Calculated properties

## amorphous InGaZnO4 with 6.9 OH per nm², reaction O-WCl4* + H2O → O-WCl3(OH)* + HCl (co-reactant's ligand exchange; following O-H* + WCl5 → O-WCl4* + HCl; the grafted W is bonded to one O and one OH of the surface), 1.16 nm² cell
RPBE//r2SCAN+rVV10 results
remark: not checked against measurements; one patch of a glass that a learned potential made; the reference surface relaxed to a lower form; the starting fragment isn't quite the equation's
pre-reaction adsorption energy, negative when bound: -0.29 eV

## H-terminated Si(100)-(2×1) (one H per dimer atom), etch step (*Si)2(*SiH)Si• + CF4(g) → (*Si)2(*SiH)SiF + CF3(g) (the dangling bond taking F from CF4), 1.18 nm² surface cell
HSE06-D3(BJ)//r2SCAN+rVV10 with a CCSD(T) cluster correction results
remark: not checked against measurements
initial-state adsorption energy Ead (negative for binding): -0.14 eV
overall reaction energy (isolated reactants to isolated products): -0.23 eV
reaction energy before product desorption (relative to isolated reactants): -0.35 eV
energy required to desorb the volatile reaction product: 0.13 eV

## β-Si3N4(0001) with 6.0 NH2 and 6.0 NH per nm², etch step (*N)2HfF2 + HF(g) → (*N)HfF3 + *NH (HF breaking the Hf-N back bond; once the site has reacted with 1 HF; Hf in place of the reacting Si atom; the site also has a dative bond to *NH; the site also has a dative bond to *NH2), 1.50 nm² cell
RPBE//r2SCAN+rVV10 results
remark: not checked against measurements
initial-state adsorption energy Ead (negative for binding): -0.41 eV

## hydroxylated monoclinic ZrO2(-111), with 4.5 bridging OH per nm², reaction O-Zr(NEt2)3* + H2O → O-Zr(NEt2)2(OH)* + HNEt2 (co-reactant's ligand exchange; following O-H* + Zr(NEt2)4 → O-Zr(NEt2)3* + HNEt2; the grafted Zr is bonded to two O of the surface), 1.33 nm² supercell
r2SCAN+rVV10 results
remark: not checked against measurements
reactant Ead (negative for exothermic adsorption): -1.29 eV
energy of reaction ΔEr at the most favourable site studied (reactants and products both separated): -1.08 eV

## Ge(110) with every top Ge atom bearing a single H, etch step (*Ge)(*GeH)GeBr2 + Br2(g) → (*GeH)GeBr3 + *GeBr (Br2 breaking the Ge-Ge back bond; once the site has reacted with 1 HBr), 1.36 nm² surface cell
RPBE//r2SCAN+rVV10 results
remark: not checked against measurements
binding energy of the reactant on the surface before reaction (negative if bound): 0.00 eV
energy of the product relative to the separated reactants: -2.44 eV

## bare Pd(111), reaction H2O → OH* + H* (dissociative adsorption), 1.05 nm² cell
RPBE//r2SCAN+rVV10 results
remark: not checked against measurements; its electronic state is in doubt
pre-reaction adsorption energy, negative when bound: 0.01 eV
E(product) − E(separated reactants): 0.64 eV
E(product, best site found) − E(separated reactants): 0.70 eV

## (110)-oriented W surface carrying 50% of a monolayer of O in threefold hollows with 2×1 ordering, reaction Ti(NMe2)4 → Ti(NMe2)3* + NMe2* (dissociative adsorption), 1.13 nm² surface cell
rev-vdW-DF2//r2SCAN+rVV10 results
remark: not checked against measurements
pre-reaction adsorption energy, negative when bound: -1.46 eV
E(product) − E(separated reactants): -2.17 eV
E(product, best site found) − E(separated reactants): -2.76 eV

## (101) surface of α-cristobalite SiO2 with 4.9 Q³ silanols per nm², reaction O-SiH(NMe2)2* + MeOH → O-SiH(NMe2)(OMe)* + HNMe2 (co-reactant's ligand exchange; following O-H* + SiH(NMe2)3 → O-SiH(NMe2)2* + HNMe2; the grafted Si is bonded to one O of the surface), 1.63 nm² supercell
rev-vdW-DF2//r2SCAN+rVV10 results
remark: not checked against measurements
reactant Ead (negative for exothermic adsorption): -0.74 eV
overall reaction energy ΔE (isolated reactants → isolated products): -0.36 eV
energy of reaction ΔEr at the most favourable site studied (reactants and products both separated): -0.57 eV
reaction energy ΔEr before product desorption, referenced to the separated reactants: -0.75 eV
energy cost of releasing the product molecule from the surface into the gas phase: 0.39 eV

## GaN(0001), with three F for every four top Ga atoms, ligand transfer F* + SiCl2(CH3)2 → Cl* + SiFCl(CH3)2, which hands Cl to a top Ga atom (originally bonded to 3 N and 3 F), 1.40 nm² cell
HSE06-D3(BJ)//r2SCAN+rVV10 results
remark: not checked against measurements; other bonds change too; the polar slab has an unscreened field
binding energy of the reactant on the surface before reaction (negative if bound): -1.77 eV
overall reaction energy, separated reactants to separated products: -0.79 eV
ΔE from separated reactants to adsorbed products, prior to desorption: -2.21 eV
reaction energy of the product desorption step: 1.43 eV

## hydroxylated monoclinic HfO2(001), with 7.6 bridging OH per nm², reaction O-H* + SiH2(NEt2)2 → O-SiH2(NEt2)* + HNEt2 (first ligand exchange), 1.06 nm² supercell
RPBE//r2SCAN+rVV10 results
remark: not checked against measurements
reactant Ead (negative for exothermic adsorption): 0.79 eV
overall reaction energy ΔE (isolated reactants → isolated products): 0.45 eV
energy of reaction ΔEr at the most favourable site studied (reactants and products both separated): -0.25 eV
reaction energy ΔEr before product desorption, referenced to the separated reactants: 0.80 eV
energy cost of releasing the product molecule from the surface into the gas phase: -0.36 eV

## bare Si(001)-2×1 capped with three atomic layers of Ge, reaction SiH4(g) → SiH3* + H* (dissociative adsorption) at the two atoms of one dimer (bare Ge and bare Ge), 2.36 nm² surface cell
RPBE//r2SCAN+rVV10 results
remark: not checked against measurements
pre-reaction adsorption energy, negative when bound: 0.20 eV
E(product) − E(separated reactants): -0.74 eV

## unpassivated MgO(100) surface, ligand transfer O* + Hacnac → O-H* + acnac* (acnac = 4-iminopent-2-en-2-olate), which hands acnac to a top Mg atom (originally bonded to 5 O), 1.41 nm² surface cell
ωB97M-V//r2SCAN+rVV10 results
remark: not checked against measurements
binding energy of the reactant on the surface before reaction (negative if bound): -1.16 eV
reaction energy relative to the separated reactants, surface in its most stable configuration found: -1.01 eV

## hydrogen-covered (111) surface of silicon, reaction Cl(g) + H* → HCl(g) (abstraction by a radical) at a surface Si atom, 1.15 nm² supercell
HSE06-D3(BJ)//r2SCAN+rVV10 with a ωB97M-V cluster correction results
remark: not checked against measurements; other bonds change too; the surface has already gained unpaired spins
reactant Ead (negative for exothermic adsorption): -1.51 eV

## hydrogen-terminated 4H-SiC(0001) with one Si-H bond per top-layer Si atom, etch step (*C)3Si• + HCl(g) → (*C)3SiCl + H(g) (the dangling bond taking Cl from HCl), 0.98 nm² surface cell
HSE06-D3(BJ)//r2SCAN+rVV10 with a ωB97M-V cluster correction results
remark: not checked against measurements; on the hexagonally stacked one of this polytype's two terraces
initial-state adsorption energy Ead (negative for binding): -0.13 eV
overall reaction energy (isolated reactants to isolated products): -0.53 eV
reaction energy before product desorption (relative to isolated reactants): -0.52 eV
energy required to desorb the volatile reaction product: -0.01 eV

## clean Al(111), reaction B2H6 → H* + B2H5* (dissociative adsorption), 1.10 nm² surface cell
r2SCAN+rVV10 results
remark: not checked against measurements
pre-reaction adsorption energy, negative when bound: -0.20 eV
E(product) − E(separated reactants): 0.59 eV

## clean GaP(001)-2×4 with mixed dimers, reaction Al(CH3)3(g) → Al(CH3)2* + CH3* (dissociative adsorption; Al(CH3)2 goes to the P atom and CH3 to the Ga atom) at the two atoms of one dimer (bare Ga and bare P), 2.36 nm² cell
HSE06-D3(BJ)//r2SCAN+rVV10 results
remark: not checked against measurements
pre-reaction adsorption energy, negative when bound: -1.49 eV
E(product) − E(separated reactants): -1.52 eV